Q: What does r2SCAN meta-GGA give for Sc<sub>2</sub>Hf<sub>5</sub>Zr<sub>5</sub> (C2/m)?
A: The Sc 3d projected DOS at the Fermi level (states/eV per Sc atom) is 0.99, the Hf 5d projected DOS at the Fermi level (states/eV per Hf atom) is 1.10 and the Zr 4d projected DOS at the Fermi level (states/eV per Zr atom) is 1.31.

Task: estimate the r2SCAN meta-GGA result for PuNiAs (P6<sub>3</sub>/mmc).
Answer: reflectance dip wavelength 490 nm and dip reflectance 41 %